Computed values

The (001) surface of FeVO4 (Cmcm) was studied in r2SCAN+U, where its surface energy σ equals 0.76 J m-2.